crystal, symmetry, case, functional, remark, result
"amorphous Si46N32C26H28 (SiCN:H, [H] = 21 at.%)", -, "reaction Si-H + NH3 → Si-NH2 + H2 of one molecule with one Si-H bond, at one 1.49 Å bond picked as typical, with the attacked Si bonded to 1 H, 1 N and 2 C, and the leaving H to 1 Si", PBE0-D3(BJ) on r²SCAN+rVV10 geometries, the glass is a bond-switching model; this glass's gap and easiest reactions may be those of defects, calculated band gap at Γ of the host cell before the molecule is added 4.64 eV; calculated zone-center band gap of the supercell with the intact molecule next to the reaction site 4.69 eV; calculated Γ–Γ gap of the periodic cell in the product configuration 4.75 eV
HfCl4 on an amorphous SiO2 surface with an Si-CH3 density of 4.1 nm⁻², -, "coverage 0.69 per nm², intact", r²SCAN+rVV10, "one small patch, and a learned potential made the glass; at best metastable, as a reacted form is lower in r2SCAN+rVV10", net Bader charge of the adsorbate -0.07 e; vacuum level shift ΔE_vac due to adsorption 1.09 eV
SiHCl3 on clean Cu(111), -, "coverage 1.14 per nm², intact", r²SCAN+rVV10, "this method missed its lab check; at best metastable, as a reacted form is lower in r2SCAN+rVV10", adsorption energy (negative if bound) -0.49 eV
"a 4-atom In cluster on bare θ-TaN(0001), ending in Ta", -, unreacted with the surface, r²SCAN+rVV10, "this method missed its lab check; a larger cell may hold a lower, longer shape; the program warned about an electronic state; the slab's magnetism may be an artefact", energy of the heaped or upright form less the flat-lying form 1.64 eV
zinc-blende GaAs, F-43m, "Sb on Ga's site, charge +2, no free-carrier scattering, 1e20 defects/cm³, 300 K, relaxation-time approximation", HSE06 (partly with r²SCAN force constants) + T-matrix and Boltzmann transport, "the same calculation in r2SCAN missed its lab check on dopants that give free carriers; the defect's scattering is probably a little low; the change in the bonds probably reaches beyond the atoms calculated; from a small supercell, whose images affect the defect strongly", frequency at which the cumulative κL reaches 50% of its total 1.6 THz; phonon mean free path at 50% cumulative thermal conductivity 240 nm
elementary step *MoO2Cl2 → *MoO2Cl + *Cl on tetragonal-phase MoSi2(110) with mixed Mo/Si termination, -, -, optB88-vdW//rev-vdW-DF2, this method puts whole depositions too far uphill, reaction energy for separately adsorbed reactants and products 0.08 eV
rutile titanium dioxide, -, Ag interstitial (Ag_i), DD-RSH-CAM, a lower state may be missing; the guest may have taken a host atom's site; this method missed its lab check on levels, zero-phonon line for electron capture in charge state +2 2.38 eV; Franck–Condon shift for electron capture at charge +2 1.01 eV; average phonon energy for electron capture in charge state +2 68 meV; lower limit of the Huang-Rhys parameter for electron capture at q = +2 14.8; classical electron capture barrier ΔEb (initial charge +2) 0.47 eV; peak emission energy Eem for electron capture at charge +2 (if radiative) 1.38 eV
hydroxylated monoclinic HfO2(001) with 7.6 bridging OH/nm², -, "reaction O-H* + (O)2Hf(NEtMe)2* → (O)3Hf(NEtMe)* + HNEtMe (later ligand exchange; following O-H* + Hf(NEtMe)4 → O-Hf(NEtMe)3* + HNEtMe and then O-H* + O-Hf(NEtMe)3* → (O)2Hf(NEtMe)2* + HNEtMe; the grafted Hf is bonded to three O of the surface), 1.06 nm² cell", rev-vdW-DF2//r²SCAN+rVV10, r2SCAN+rVV10 missed its lab check on barriers; may be largely strain, "activation energy 0.66 eV; Eb,rev referenced to the adsorbed products 1.21 eV; overall barrier height, largest energy difference between any state and a later, higher one, counting desorption 1.14 eV"
the reaction SiCl3F* → SiCl2F* + Cl* on Si-terminated TaSi2(10-12), -, -, harmonic transition-state theory on RPBE//rev-vdW-DF2, -, "log10 of the reverse rate coefficient in s⁻¹ per surface site at 300 °C, for unit coverages of the reacting species 1.2; log10 γ at 300 °C, γ = reaction probability per gas-surface collision -12.8"
tetragonal polymorph of HfO2 (P42/nmc) with 12.5% of its cation sites taken by La and 6.25% by Mo, -, "stress-free, one quasi-random Hf26La4Mo2O64 cell", DFT-LDA, "not checked against measurements; the tetragonal cell is distorted, and is tetragonal only on average", smallest pseudocubic lattice constant 5.084 angstrom; intermediate pseudocubic lattice constant 5.095 angstrom; largest of the three pseudocubic cell lengths 5.227 angstrom
SiO2/Si(001) interface, -, Si atom (bonded to 1 O at 1.67 Å and 3 Si at 2.36 to 2.57 Å; 1.4 Å from the defect's centre; 0.6 Å into the Si from the interface) at an O vacancy (charge 0; 0.5 Å into the amorphous SiO2 from the interface) in a stack, PBEsol ΔSCF on HSE06 geometries, atoms' shifts narrowly missed their lab check; one small model of the interface; the frozen core made Si's shifts 12% too large in test molecules, "Si 2p core-level shift relative to the mean binding energy inside defect-free Si 1.20 eV; initial-state term of the Si 2p XPS chemical shift, measured from the mean peak position within the Si layer of the defect-free model 0.84 eV; Si 2p final-state shift, referenced to the mean peak position in the interior of the pristine Si 0.36 eV"
amorphous SiOCN with 11 at.% H (Si40O40N18C10H14 model), -, one CO2 molecule, transition-state theory on r²SCAN on r²SCAN+rVV10 geometries, "not checked against measurements; the glass is a bond-switching model; may hold only below about 10^3 Pa; for the intact gas, which may also react with the glass; uncertain by an order of magnitude or more; a real film may be far more permeable", "log10 of the permeation coefficient in mol/(m·s·Pa) (low-pressure limit, 25 °C, median of 5 cells) -33.0"
germanium (Ge), -, "Ni on a lattice site (Ni_Ge), net spin 2 μB at charge 0 and 1 μB at charge -1", HSE06 hybrid DFT, the spin is unsure; such energies were too low in their lab check, "vertical emission energy for radiative capture of an electron by the defect in charge state 0 0.54 eV; vertical valence-band-to-defect transition energy, initial charge 0 0.25 eV"
gas-phase dissociative ionization e⁻ + AlMeEt → AlEt⁺ + CH3 + 2 e⁻, -, -, PBE0-D3(BJ)//ωB97X-D3(BJ), not checked against measurements, thermochemical threshold Eth(0 K) 9.35 eV
amorphous 3:2:1 indium-gallium-zinc oxide, -, "Zn atom (neighbours O at 2.03, 2.04, 2.11, 2.20 and 2.35 Å; H at 1.77 Å; nearest metal Zn at 2.84 Å; 1.77 Å from the defect) at an O vacancy holding one H (charge 0; as H on metal; the missing O was bonded to 1 In, 2 Ga and 1 Zn; nearest metals In at 1.8 Å, Ga at 2.0 Å, Zn at 2.2 Å, Ga at 2.5 Å and Ga at 3.5 Å)", r2SCAN meta-GGA, not checked against measurements; a learned potential made the glass; it may ionize in a larger cell; the isotropic part lacks core polarization; this form is never the stable one in HSE06, A_iso(⁶⁷Zn) 82.9 MHz; ⁶⁷Zn hyperfine principal value (smallest in magnitude) 75.9 MHz; ⁶⁷Zn hyperfine coupling Ayy (intermediate-magnitude principal value) 77.6 MHz; ⁶⁷Zn hyperfine coupling Azz (largest-magnitude principal value) 95.4 MHz
near-interface N vacancy in Si2N2O/Si(001), -, "1.7 Å into the amorphous Si2N2O from interface 2, at a site bonded to 3 Si", HSE06 hybrid DFT, one site in one model; this method missed its lab check, "isotropic 29Si hyperfine splitting constant of the atom bearing the most spin density, in the 0 charge state -970.7 MHz"
am-InGaZnO4, -, "O atom (bonded to 1 In and 2 Ga; 2.95 Å from the defect) at an O vacancy (charge 0; the missing O was bonded to 3 In and 1 Ga; nearest metals Ga at 1.8 Å, In at 2.0 Å, In at 2.3 Å, In at 2.6 Å and Ga at 3.6 Å)", LAK on r²SCAN geometries, such values missed their lab check; a learned potential made the glass; it may ionize in a larger cell, oxygen-17 quadrupolar coupling C_Q 5.15 MHz
the Σ29 (520)[001] symmetric tilt grain boundary in CsCl-type NiAl, -, -, RPBE, not checked against measurements, work of separation (W_sep) 2.66 J m⁻²
gas-phase dissociative ionization e⁻ + Co(CO)(NO)(SMe2) → Co(NO)(SMe2)⁺ + CO + 2 e⁻, -, -, r²SCAN-D4//ωB97X-D3(BJ), not checked against measurements; a ground state's spin is unsure, thermochemical threshold Eth(0 K) 8.28 eV
silicon (Si), -, "N–Pt complex (N_Si–Pt_Si), charge 0, spin 1/2, about C1 symmetry, nucleus: Si with 4 Si at 2.35 to 2.38 Å, 3.81 Å from the atom with the most spin", HSE06 hybrid DFT, this charge is never the stable one; the isotropic part lacks core polarization, isotropic part of the ²⁹Si hyperfine tensor -36.8 MHz; ²⁹Si dipolar hyperfine coupling T (A∥ = a_iso + 2T) -4.17 MHz
the gas-phase reaction AsBr2 → AsBr + Br, -, -, a collision-limit estimate on r²SCAN-D4//PBE0-D3(BJ), not checked against measurements, upper-limit estimate of log10(k∞ / s⁻¹) at T = 200 °C -13.2; upper-limit estimate of log10(k∞ / s⁻¹) at T = 300 °C -8.2; upper-limit estimate of log10(k∞ / s⁻¹) at T = 400 °C -4.7
"H2O on F/H-terminated GaN(10-10) (one F atop every surface Ga, one H atop every surface N)", -, "coverage 1.01 per nm², intact", ωB97M-V//r²SCAN+rVV10, not checked against measurements, adsorption energy (negative if bound) -0.71 eV
BH3 on clean Co(0001), -, "coverage 1.19 per nm², intact", RPBE, "the same calculation in r2SCAN+rVV10 missed its lab check; counts from the monomer, though the vapour can be largely dimers", adsorption energy (negative if bound) -1.74 eV
formation of trigonal bipyramidal [NbOF(OH)2(H2O)] (singlet) from distorted octahedral [NbOF(OH)2(H2O)2] (singlet) in water, -, balanced by liquid water, PBE0-D3(BJ)/SMD//B3LYP-D4 with no outer waters, not checked against measurements, standard-state Gibbs free energy change (25 °C) 8.8 kJ mol⁻¹